Calculations on Sr₂CePtO₆ (space group C2/m, monoclinic) with DFT (r2SCAN) yield a ΔHf of -2.61 eV per atom.

With r²SCAN+U, we obtain for FeTi₂O₂(PO₄)₂ (space group P2₁/c, monoclinic) an electric field gradient Vzz at Fe of 20.7 ×10²¹ V/m², a Fe quadrupolar asymmetry parameter ηQ of 0.59, an electric field gradient Vzz at Ti of -5.31 ×10²¹ V/m², a Ti quadrupolar asymmetry parameter ηQ of 0.50, an absolute value of the nuclear quadrupole coupling constant of titanium of 31.7 MHz and a highest nuclear quadrupole resonance frequency of titanium of 6.61 MHz.

Calculations on NaV5Te8 (space group Cm) with r²SCAN+rVV10 yield a 3d orbital population per V atom (occupied states) of 3.8, an occupied V 3d band center relative to the valence band maximum of -1.66 eV, a 5s orbital population per Te atom (occupied states) of 1.8, an occupied Te 5s band center relative to the valence band maximum of -11.32 eV, a 5p orbital population per Te atom (occupied states) of 4.5 and an occupied Te 5p band center relative to the valence band maximum of -2.98 eV.

With DFT (r2SCAN), we obtain for CuNiMn₄Se₈ (space group F-43m, cubic) a saturation magnetization of 0.54 T and a Fermi-level spin polarization of 97 %.

With DFT (r2SCAN), we obtain for YCuAu₄Ga₂ (space group R-3m, rhombohedral) a stiffness matrix element C11 of 181 GPa, a stiffness matrix element C12 of 100 GPa, a stiffness matrix element C13 of 86.5 GPa, a stiffness matrix element C33 of 116 GPa, a stiffness matrix element C44 of 23.8 GPa and a stiffness matrix element C14 of -16.3 GPa.

With DFT (r2SCAN), we obtain for Ba₂AgZn₄Si₃ (space group P-4m2, tetragonal) an absorption cross section per unit volume of a small sphere in water from 400 to 700 nm of 12 μm²/μm³ and an absorption cross section per unit volume of a small sphere in water from 700 to 1350 nm of 5.6 μm²/μm³.

Calculations on TiWCo₆ (space group Cmmm, orthorhombic) with DFT (r2SCAN) yield a magnetic moment per atom of 0.46 μB/atom.

Calculations on EuBe₃O₄ (space group P-62c, hexagonal) with r²SCAN+U yield a TC of 3.1 K, a magnetic ordering temperature in the mean-field approximation of 4.0 K, a Weiss temperature θW of 4.0 K, a magnon bandwidth of 0.41 meV, a Dsw of 1.1 meV Å² and an Aex of 0.04 pJ/m.

With DFT (r2SCAN), we obtain for Ru₂HfIn (space group P4/mmm, tetragonal) an unscreened intraband plasma energy of 4.65 eV, a lowest unscreened intraband plasma energy over electric-field directions of 4.18 eV, a lowest volume plasmon energy Ep of 16.65 eV, a solar absorptivity of the opaque material of 51 %, a T_vis of a 10 nm film of 26 % and a hyperbolic bandwidth of 0.00 eV.

Calculations on ScZr2Zn (space group P4mm) with DFT (r2SCAN) yield an electric field gradient Vzz at Sc of -0.35 ×10²¹ V/m², a Sc quadrupolar asymmetry parameter ηQ of 0.00, an absolute value of the nuclear quadrupole coupling constant of scandium of 1.86 MHz, a highest nuclear quadrupole resonance frequency of scandium of 0.400 MHz, an electric field gradient Vzz at Zn of -1.11 ×10²¹ V/m² and a Zn quadrupolar asymmetry parameter ηQ of 0.00.

With DFT (r2SCAN), we obtain for Y2Pd (space group Pnma) a computed E_gap of 0.00 eV.

With DFT (r2SCAN), we obtain for LaGaSi (space group P3m1) a mean Bader effective charge QB of La of 1.39 e, a mean Bader effective charge QB of Ga of -0.50 e and a mean Bader effective charge QB of Si of -0.88 e.

Calculations on V5W6Mo (space group Immm) with DFT (r2SCAN) yield a computed E_gap of 0.00 eV.

Calculations on C₁₆H₁₈ (space group C2/c, monoclinic) with r²SCAN+rVV10 yield a hole effective mass along the b axis of 16 m0 and a c-axis hole mass mh,c of 19 m0.

With DFT (r2SCAN), we obtain for MgZnSi (space group F-43m, cubic) a colour parameter L* of 79, an a* coordinate in CIELAB color space of 3, a b* of -4 and a CIELAB chroma C* of 5.

Calculations on C₁₃H₁₄Cl₂N₂Pb (space group P2₁/m, monoclinic) with r²SCAN+rVV10 yield a 2p orbital population per N atom (occupied states) of 3.6, an occupied N 2p band center relative to the valence band maximum of -4.17 eV, a 1s orbital population per H atom (occupied states) of 0.7, an occupied H 1s band center relative to the valence band maximum of -5.48 eV, a 6s orbital population per Pb atom (occupied states) of 2.0 and an occupied Pb 6s band center relative to the valence band maximum of -5.65 eV.